DFT results

When a Ga atom (bonded to 4 O; 3.95 Å from the defect) (the higher in coupling of 2 such) at interstitial H (charge -1; as a hydroxyl; nearest metals Ga at 2.5 Å, In at 2.7 Å, Ga at 3.1 Å, In at 3.2 Å and Ga at 3.2 Å) in amorphous In-Ga mixed oxide with a molar In-to-Ga ratio of 1:2 is calculated with HSE06 on r2SCAN geometries (remark: such values missed their lab check; a learned potential made the glass; the structure isn't a minimum in HSE06; metals trap two of the electrons, and in HSE06 such forms are almost never as stable as charge +1; includes a lasting rearrangement of the glass), the ⁷¹Ga C_Q is 19.0 MHz.